First-principles data

Sc2Mg7N in P-3m1; r2SCAN; magnetic moment per atom 0.00 μB per atom
LiBa2Mg2Ga5N8 in Pm; r2SCAN; magnetic moment per atom 0.00 μB per atom
Cs4In2BiSb3 in Cmcm; r²SCAN+rVV10; magnetic moment per atom 0.00 μB per atom
La2PoTe3 in P-4m2; r²SCAN+rVV10; magnetic moment per atom 0.00 μB per atom
PdAu3S8 in P2/m; vdW-DF-cx; magnetic moment per atom 0.00 μB per atom
CaNb2O6 in C2/m; r²SCAN+U; magnetic moment per atom 0.00 μB per atom
Li4WO5 in I4; r²SCAN+U; magnetic moment per atom 0.00 μB per atom
TlAlSiO4 in Pnma; r2SCAN; magnetic moment per atom 0.00 μB per atom